## NiAg8In5 (space group Pm), neutral Ni-on-Ag antisite (site 7 of 8), 28-atom cell, from the pure elements
hybrid DFT (HSE06) results
remark: doubtful: it includes the strain energy of another functional's geometry
defect formation energy: 0.28 eV

## LaRh₆Si₃Sb (space group P-6m2, hexagonal), neutral vacancy on the Rh sublattice (VRh) (4-fold site), 33-atom simulation cell, with respect to the elemental phases
DFT (PBEsol) results
defect formation energy: 1.22 eV

## Ge3C2 (space group Imm2), neutral H interstitial, 30-atom cell, Ge-rich
hybrid DFT (HSE06) results
remark: doubtful: it includes the strain energy of another functional's geometry
defect formation energy: 1.48 eV

## Au₄In₅Sn₃ (space group Fmm2, orthorhombic), neutral vacancy on the Au sublattice (VAu), 24-atom simulation cell, with respect to the elemental phases
DFT (LDA) results
remark: doubtful: it includes the strain energy of another functional's geometry
defect formation energy: 1.21 eV

## Rb₂TaSCl₅ (space group I4mm, tetragonal), neutral vacancy on the Ta sublattice (VTa), 36-atom simulation cell, with respect to the elemental phases
SevenNet-0 (machine-learned potential) results
defect formation energy: 5.76 eV

## MoSi₅C₆ (space group P3m1, trigonal), neutral vacancy on the Si sublattice (VSi) (site 4 of 5), 48-atom simulation cell, with respect to the elemental phases
DFT (r2SCAN) results
defect formation energy: 6.85 eV

## AgSbTe₂ (silver antimony telluride) (space group P-3m1, trigonal), neutral Ag-on-Sb antisite (AgSb) (site 2 of 2), 36-atom simulation cell, with respect to the elemental phases
DFT (r2SCAN) results
defect formation energy: -0.67 eV

## Pd₂AuSn₄ (space group R-3m, rhombohedral), neutral Sn-on-Au antisite (SnAu), 28-atom simulation cell, with respect to the elemental phases
rev-vdW-DF2 results
remark: doubtful: it includes the strain energy of another functional's geometry
defect formation energy: 0.94 eV

## Rb₂Cd₅As₄ (space group Cmcm, orthorhombic), neutral vacancy on the Cd sublattice (VCd) (site 2 of 3), 44-atom simulation cell, with respect to the elemental phases
DFT (r2SCAN) results
defect formation energy: 1.47 eV

## TaTi3C4 (space group Pm-3m), neutral Ta vacancy, 32-atom cell, from the pure elements
DFT (PBEsol) results
defect formation energy: 8.35 eV

## Sc2Pd2Sn (space group R-3m), neutral Sn vacancy, 35-atom cell, from the pure elements
PET-OMAD-S (machine-learned potential) results
defect formation energy: 3.04 eV

## MnPd₈ (space group I4/mmm, tetragonal), neutral C interstitial defect (Cᵢ), 27-site supercell, μ_Mn at the Mn-rich limit
DFT (r2SCAN) results
remark: doubtful: it includes the strain energy of another functional's geometry
defect formation energy: 1.17 eV

## Ca₂Pd₃Ga (space group R-3m, rhombohedral), neutral Ga-on-Pd antisite (GaPd), 24-atom simulation cell, with respect to the elemental phases
DFT (r2SCAN) results
defect formation energy: 0.61 eV

## ScSe (space group P63/mmc), neutral O interstitial, 36-atom cell, Sc-rich
DFT (LDA) results
remark: doubtful: it includes the strain energy of another functional's geometry
defect formation energy: -3.32 eV

## AuCuIn4 (space group P4/mmm), neutral Au vacancy, 24-atom cell, from the pure elements
PET-OMAD-S (machine-learned potential) results
defect formation energy: 1.21 eV

## Sc₃Te₄ (space group Cmmm, orthorhombic), neutral vacancy on the Sc sublattice (VSc) (site 2 of 2), 28-site supercell, μ_Sc at the Sc-rich limit
hybrid DFT (HSE06) results
remark: doubtful: it includes the strain energy of another functional's geometry
defect formation energy: 1.22 eV

## Pb3Hf2SnO9 (space group P3m1), neutral Hf vacancy (site 2 of 2), 30-atom cell, from the pure elements
hybrid DFT (HSE06) results
remark: doubtful: it includes the strain energy of another functional's geometry
defect formation energy: 17.27 eV

## MgCu₂ (space group P6₃/mmc, hexagonal), neutral vacancy on the Mg sublattice (VMg), 36-site supercell, μ_Cu at the Cu-rich limit
r2SCAN+rVV10 results
remark: doubtful
defect formation energy: 1.60 eV

## MgRh₂Si (space group Fm-3m, cubic), neutral vacancy on the Mg sublattice (VMg), 32-atom simulation cell, with respect to the elemental phases
PET-MAD-S 1.6 (machine-learned potential) results
defect formation energy: 0.99 eV

## In₃Se₂S (space group P3m1, trigonal), neutral vacancy on the Se sublattice (VSe) (site 1 of 4), 48-atom simulation cell, with respect to the elemental phases
SevenNet-l3i5+D3(BJ) (machine-learned potential) results
defect formation energy: 2.08 eV

## hexagonal lithium manganese borate, neutral F interstitial defect (Fᵢ), 36-atom simulation cell, with respect to the elemental phases
hybrid DFT (HSE06) results
remark: not the ground state
defect formation energy: -1.52 eV

## Ga₂S₂Se (space group I4₁md, tetragonal), neutral vacancy on the S sublattice (VS), 40-atom simulation cell, with respect to the elemental phases
hybrid DFT (HSE06) results
defect formation energy: 2.53 eV

## Hf₅Ti₂C₇ (space group P-1, triclinic), neutral Ti-on-Hf antisite (TiHf) (site 1 of 3), 42-atom simulation cell, with respect to the elemental phases
vdW-DF3-opt2 results
remark: doubtful: it includes the strain energy of another functional's geometry
defect formation energy: 0.47 eV

## HgZn2Te3 (space group Pm), neutral Zn vacancy (site 3 of 4), 24-atom cell, from the pure elements
hybrid DFT (HSE06) results
remark: doubtful: it includes the strain energy of another functional's geometry
defect formation energy: 2.87 eV

## In₅AlAs₂Sb₄ (space group P1, triclinic), neutral vacancy on the In sublattice (VIn) (site 1 of 5), 36-atom simulation cell, with respect to the elemental phases
PET-OMAD-S (machine-learned potential) results
defect formation energy: 2.52 eV

## infinite-layer barium cuprate, neutral vacancy on the Ba sublattice (VBa), 32-atom simulation cell, with respect to the elemental phases
DFT (PBEsol) results
defect formation energy: 7.45 eV

## CaZnGe (space group P6₃/mmc, hexagonal), neutral vacancy on the Ca sublattice (VCa), 24-atom simulation cell, with respect to the elemental phases
vdW-DF3-opt2 results
remark: doubtful: it includes the strain energy of another functional's geometry
defect formation energy: 3.24 eV

## Ba₃MgFe₂O₉ (space group P-3m1, trigonal), neutral vacancy on the O sublattice (VO) (next to 2 Fe), 30-atom simulation cell, with respect to the elemental phases
GAM results
remark: doubtful: it includes the strain energy of another functional's geometry
defect formation energy: -0.40 eV

## Tl₅Se₂I (space group I4/mcm, tetragonal), neutral vacancy on the Tl sublattice (VTl) (6-fold site), 32-atom simulation cell, with respect to the elemental phases
hybrid DFT (HSE06) results
remark: doubtful: it includes the strain energy of another functional's geometry
defect formation energy: 1.10 eV

## Sc2Se3 (space group P-31c), neutral O interstitial, 40-atom cell, Se-rich
AM05 results
remark: doubtful: it includes the strain energy of another functional's geometry
defect formation energy: -1.76 eV

## SrLaCu₂As₂ (space group P-3m1, trigonal), neutral Xe interstitial defect (Xeᵢ), 24-atom simulation cell, with respect to the elemental phases
optPBE-vdW results
remark: doubtful: it includes the strain energy of another functional's geometry
defect formation energy: 6.99 eV

## LaPtAlO6 (space group P312), neutral Pt interstitial, 27-atom cell, from the pure elements
DFT (r2SCAN) results
defect formation energy: -2.50 eV